First-principles data

compound; symmetry; system; experiment; functional; remark; calculated band gap [eV]
Lu2InN3; P-3m1; -; -; HSEsol; -; 2.19
rock-salt LaP; Fm-3m; -1.5% uniaxial strain along [001]; -; SCAN; doubtful: the gap is so narrow that the bands may be crossed or inverted; 0.03
AlB2N2P; P3m1; -; -; r2SCAN; -; 0.30
cubic aluminum arsenide; -; ε_biax = -2.4% in the (110) plane; unstrained AlAs (F-43m): band gap = 2.16 eV (approximate); GW (G₀W₀@PBE); -; 1.68